Crystal; System; Functional; Remark; Result
GaAlAs2 (space group P-4m2) with 12.5% of the Ga atoms replaced by Si (1.4×10²¹ cm⁻³); ordered alloy, periodic array of neutral dopants, at the undoped r2SCAN lattice, no spin-orbit coupling; r²SCAN; not checked against measurements; "band velocity relative to the undoped band's (corrected for the array's band folding, at the Fermi surface) 1; spectral weight kept by the unfolded band (at the Fermi surface) 89 %; share of the band on Si (at the Fermi surface) 11 %; share of the band on the replaced atom before doping (at the Fermi surface) 6.2 %"
InAlP2 (P-4m2) with Cd on 3.12% of the Al sites (3.4×10²⁰ cm⁻³); ordered alloy, periodic array of neutral dopants, at the undoped r2SCAN lattice, no spin-orbit coupling; TASK on r2SCAN geometries; not checked against measurements; "band velocity relative to the undoped band's (corrected for the array's band folding, at the Fermi surface) 0.94; spectral weight kept by the unfolded band (at the Fermi surface) 74 %; share of the band on Cd (at the Fermi surface) 3.4 %; share of the band on the replaced atom before doping (at the Fermi surface) 0.2 %"
Ga-doped wurtzite CdS (P6₃mc) with Ga on 2.78% of the Cd sites (5.5×10²⁰ cm⁻³); periodic array of neutral dopants, at the undoped r2SCAN+rVV10 lattice, no spin-orbit coupling; TASK on r2SCAN geometries; not checked against measurements; "band velocity relative to the undoped band's (corrected for the array's band folding, at the Fermi surface) 0.96; spectral weight kept by the unfolded band (at the Fermi surface) 77 %; share of the band on Ga (at the Fermi surface) 12 %; share of the band on the replaced atom before doping (at the Fermi surface) 1.5 %"
sodium-doped CdTe (F-43m) with a dopant concentration of 4.5×10²⁰ atoms/cm³ (3.12% of the cadmium replaced); periodic array of neutral dopants, at the undoped r2SCAN+rVV10 lattice, no spin-orbit coupling; TASK on r2SCAN geometries; not checked against measurements; "band velocity relative to the undoped band's (corrected for the array's band folding, at the Fermi surface) 0.94; spectral weight kept by the unfolded band (at the Fermi surface) 94 %; share of the band on Na (at the Fermi surface) 0.1 %; share of the band on the replaced atom before doping (at the Fermi surface) 0.5 %"
Zn2SnO4 (P4122) doped with 3.1×10^21 cm^-3 Hf on Sn sites (25% substitution); periodic array of neutral dopants, at the undoped r2SCAN lattice, no spin-orbit coupling; TASK on r2SCAN geometries; not checked against measurements; "band velocity relative to the undoped band's (corrected for the array's band folding, conduction band, at the level that one electron per dopant would reach) 1.03; spectral weight kept by the unfolded band (conduction band, at the level that one electron per dopant would reach) 89 %; share of the band on Hf (conduction band, at the level that one electron per dopant would reach) 1.8 %; share of the band on the replaced atom before doping (conduction band, at the level that one electron per dopant would reach) 6.4 %"
aluminum-doped InSb (F-43m) with a dopant concentration of 4.5×10²⁰ atoms/cm³ (3.12% of the indium replaced); periodic array of neutral dopants, at the undoped r2SCAN+rVV10 lattice, no spin-orbit coupling; TASK on r2SCAN geometries; not checked against measurements; "band velocity relative to the undoped band's (corrected for the array's band folding, conduction band, at the level that one electron per dopant would reach) 0.99; spectral weight kept by the unfolded band (conduction band, at the level that one electron per dopant would reach) 99 %; share of the band on Al (conduction band, at the level that one electron per dopant would reach) 0.8 %; share of the band on the replaced atom before doping (conduction band, at the level that one electron per dopant would reach) 1.5 %"
rhombohedral InGaZnO4 (R3m) with V substituting for 11.1% of the Zn (1.4×10²¹ dopants per cm³); crystal with Ga and Zn in separate layers, periodic array of neutral dopants, at the undoped r2SCAN lattice, no spin-orbit coupling; r²SCAN; not checked against measurements; "band velocity relative to the undoped band's (corrected for the array's band folding, at the Fermi surface) 0.98; spectral weight kept by the unfolded band (at the Fermi surface) 97 %; share of the band on V (at the Fermi surface) 1.6 %; share of the band on the replaced atom before doping (at the Fermi surface) 0.8 %"
GaAlAs2 (space group P-4m2) in which Be replaces 3.12% of the Al atoms (3.4×10²⁰ cm⁻³); ordered alloy, periodic array of neutral dopants, at the undoped r2SCAN lattice, no spin-orbit coupling; TASK on r2SCAN geometries; not checked against measurements; "band velocity relative to the undoped band's (corrected for the array's band folding, at the Fermi surface) 0.99; spectral weight kept by the unfolded band (at the Fermi surface) 97 %; share of the band on Be (at the Fermi surface) 0.5 %; share of the band on the replaced atom before doping (at the Fermi surface) 0.2 %"
nitrogen-doped CdTe (F-43m) with a dopant concentration of 4.5×10²⁰ atoms/cm³ (3.12% of the tellurium replaced); periodic array of neutral dopants, at the undoped r2SCAN+rVV10 lattice, no spin-orbit coupling; LAK on r2SCAN geometries; not checked against measurements; "band velocity relative to the undoped band's (corrected for the array's band folding, at the Fermi surface) 0.94; spectral weight kept by the unfolded band (at the Fermi surface) 92 %; share of the band on N (at the Fermi surface) 1.9 %; share of the band on the replaced atom before doping (at the Fermi surface) 2.6 %"
P63mc 4H-SiC with 2.78% Tl occupancy of the C sublattice (1.3×10²¹ cm⁻³); periodic array of neutral dopants, site beside 4 Si (hexagonal), at the undoped r2SCAN lattice, site symmetry 3m, no spin-orbit coupling; TASK on r2SCAN geometries; "not checked against measurements; another form is close in energy, and other methods may prefer it"; "band velocity relative to the undoped band's (corrected for the array's band folding, valence band, at the level that one hole per dopant would reach) 0.91; spectral weight kept by the unfolded band (valence band, at the level that one hole per dopant would reach) 77 %; share of the band on Tl (valence band, at the level that one hole per dopant would reach) 0.4 %; share of the band on the replaced atom before doping (valence band, at the level that one hole per dopant would reach) 2.1 %"
B-substituted InGaZnO4 (R3m, 11.1% of the Zn sublattice, 1.4×10²¹ cm⁻³); crystal with Ga and Zn in separate layers, periodic array of neutral dopants, at the undoped r2SCAN lattice, site symmetry m, no spin-orbit coupling; LAK on r2SCAN geometries; "not checked against measurements; another form is close in energy, and other methods may prefer it"; "band velocity relative to the undoped band's (corrected for the array's band folding, at the Fermi surface) 0.98; spectral weight kept by the unfolded band (at the Fermi surface) 94 %; share of the band on B (at the Fermi surface) 0.4 %; share of the band on the replaced atom before doping (at the Fermi surface) 0.9 %"
arsenic-doped ZnSe (F-43m) with a dopant concentration of 6.9×10²⁰ atoms/cm³ (3.12% of the selenium replaced); periodic array of neutral dopants, at the undoped r2SCAN lattice, no spin-orbit coupling; TASK on r2SCAN geometries; "not checked against measurements; the mass is rough, as the band is strongly mixed"; band velocity relative to the undoped band's (corrected for the array's band folding, at the Fermi surface) 0.96
Sn_Zn-doped MgZnO2 (Pmc21) at 12.5% site fraction, 2.6×10²¹ Sn/cm³; ordered alloy, periodic array of neutral dopants, at the undoped r2SCAN lattice, no spin-orbit coupling; r²SCAN; "not checked against measurements; the host is distorted throughout the cell"; "band velocity relative to the undoped band's (corrected for the array's band folding, conduction band, at the level that one electron per dopant would reach) 0.77; spectral weight kept by the unfolded band (conduction band, at the level that one electron per dopant would reach) 74 %; share of the band on Sn (conduction band, at the level that one electron per dopant would reach) 10 %; share of the band on the replaced atom before doping (conduction band, at the level that one electron per dopant would reach) 3.9 %"
Br-substituted InGaZnO4 (R3m, 6.25% of the O sublattice, 3.1×10²¹ cm⁻³); crystal with Ga and Zn in separate layers, periodic array of neutral dopants, site beside 1 Ga and 3 Zn, at the undoped r2SCAN lattice, site symmetry 3m, no spin-orbit coupling; LAK on r2SCAN geometries; "not checked against measurements; the structure may be peculiar to so small a cell; the mass is rough, as the band is strongly mixed"; band velocity relative to the undoped band's (corrected for the array's band folding, at the Fermi surface) 0.93
2H-phase MoS2 (P63/mmc) with 2.08% Sb-for-S substitution (dopant concentration 7.7×10²⁰ cm⁻³); bulk layered crystal, periodic array of neutral dopants, at the undoped r2SCAN+rVV10 lattice, no spin-orbit coupling; TASK on r2SCAN+rVV10 geometries; not checked against measurements; "band velocity relative to the undoped band's (corrected for the array's band folding, at the Fermi surface) 0.85; spectral weight kept by the unfolded band (at the Fermi surface) 77 %; share of the band on Sb (at the Fermi surface) 6.4 %; share of the band on the replaced atom before doping (at the Fermi surface) 0.7 %"
MgZnO2:In (Pmc2₁, No. 26) with In substituting for 3.12% of the Zn (6.6×10²⁰ cm⁻³); ordered alloy, periodic array of neutral dopants, at the undoped r2SCAN lattice, no spin-orbit coupling; TASK on r2SCAN geometries; not checked against measurements; "band velocity relative to the undoped band's (corrected for the array's band folding, at the Fermi surface) 0.93; spectral weight kept by the unfolded band (at the Fermi surface) 73 %; share of the band on In (at the Fermi surface) 17 %; share of the band on the replaced atom before doping (at the Fermi surface) 1.1 %"
Zn2SnO4 (P4122) with Sb on 12.5% of the Sn sites (1.5×10²¹ cm⁻³); periodic array of neutral dopants, at the undoped r2SCAN lattice, no spin-orbit coupling; HSE06 on r2SCAN geometries; not checked against measurements; "band velocity relative to the undoped band's (corrected for the array's band folding, at the Fermi surface) 1.03; spectral weight kept by the unfolded band (at the Fermi surface) 94 %; share of the band on Sb (at the Fermi surface) 8.9 %; share of the band on the replaced atom before doping (at the Fermi surface) 3.0 %"
oxygen-doped AlAs (F-43m) with a dopant concentration of 3.4×10²⁰ atoms/cm³ (1.56% of the arsenic replaced); periodic array of neutral dopants, at the undoped r2SCAN lattice, site symmetry 3m, no spin-orbit coupling; LAK on r2SCAN geometries; not checked against measurements; "band velocity relative to the undoped band's (corrected for the array's band folding, conduction band, at the level that one electron per dopant would reach) 0.98; spectral weight kept by the unfolded band (conduction band, at the level that one electron per dopant would reach) 86 %; share of the band on O (conduction band, at the level that one electron per dopant would reach) 1.1 %; share of the band on the replaced atom before doping (conduction band, at the level that one electron per dopant would reach) 0.7 %"
chlorine-doped InAs (F-43m) with a dopant concentration of 5.6×10²⁰ atoms/cm³ (3.12% of the arsenic replaced); periodic array of neutral dopants, at the undoped r2SCAN+rVV10 lattice, site symmetry mm2, no spin-orbit coupling; TASK on r2SCAN geometries; "not checked against measurements; the host is distorted throughout the cell"; "band velocity relative to the undoped band's (corrected for the array's band folding, conduction band, at the level that one electron per dopant would reach) 0.79; spectral weight kept by the unfolded band (conduction band, at the level that one electron per dopant would reach) 70 %; share of the band on Cl (conduction band, at the level that one electron per dopant would reach) 0.4 %; share of the band on the replaced atom before doping (conduction band, at the level that one electron per dopant would reach) 1.2 %"
gallium-doped ZnTe (F-43m) with a dopant concentration of 2.8×10²⁰ atoms/cm³ (1.56% of the zinc replaced); periodic array of neutral dopants, at the undoped r2SCAN+rVV10 lattice, no spin-orbit coupling; LAK on r2SCAN geometries; not checked against measurements; "band velocity relative to the undoped band's (corrected for the array's band folding, conduction band, at the level that one electron per dopant would reach) 0.98; spectral weight kept by the unfolded band (conduction band, at the level that one electron per dopant would reach) 91 %; share of the band on Ga (conduction band, at the level that one electron per dopant would reach) 0.4 %; share of the band on the replaced atom before doping (conduction band, at the level that one electron per dopant would reach) 0.8 %"
crystalline BP (F-43m) containing 6.25 Si_B impurities per hundred B sites (2.7×10²¹ cm⁻³); periodic array of neutral dopants, at the undoped r2SCAN lattice, no spin-orbit coupling; HSE06 on r2SCAN geometries; not checked against measurements; "band velocity relative to the undoped band's (corrected for the array's band folding, at the Fermi surface) 1.01; spectral weight kept by the unfolded band (at the Fermi surface) 97 %; share of the band on Si (at the Fermi surface) 5.8 %; share of the band on the replaced atom before doping (at the Fermi surface) 2.4 %"
2H-phase MoSe2 (P63/mmc) with 4.17% Re-for-Mo substitution (dopant concentration 6.7×10²⁰ cm⁻³); bulk layered crystal, periodic array of neutral dopants, at the undoped r2SCAN+rVV10 lattice, no spin-orbit coupling; HSE06 on r2SCAN+rVV10 geometries; not checked against measurements; "band velocity relative to the undoped band's (corrected for the array's band folding, at the Fermi surface) 1; spectral weight kept by the unfolded band (at the Fermi surface) 85 %; share of the band on Re (at the Fermi surface) 4.8 %; share of the band on the replaced atom before doping (at the Fermi surface) 3.1 %"
tetragonal SnO2 (P42/mnm) with 4.17% of the Sn atoms replaced by V (1.1×10²¹ cm⁻³); periodic array of neutral dopants, at the undoped r2SCAN lattice, no spin-orbit coupling; LAK on r2SCAN geometries; not checked against measurements; "band velocity relative to the undoped band's (corrected for the array's band folding, conduction band, at the level that one electron per dopant would reach) 0.88; spectral weight kept by the unfolded band (conduction band, at the level that one electron per dopant would reach) 91 %; share of the band on V (conduction band, at the level that one electron per dopant would reach) 2.8 %; share of the band on the replaced atom before doping (conduction band, at the level that one electron per dopant would reach) 2.3 %"
Si3Ge (space group P-4m2) in which In replaces 0.521% of the Si atoms (1.9×10²⁰ cm⁻³); ordered alloy, periodic array of neutral dopants, site beside 2 Si and 2 Ge, at the undoped r2SCAN lattice, site symmetry mm2, no spin-orbit coupling; r²SCAN; "not checked against measurements; another form is close in energy, and other methods may prefer it; the mass is rough, as the band is strongly mixed"; band velocity relative to the undoped band's (corrected for the array's band folding, at the Fermi surface) 0.93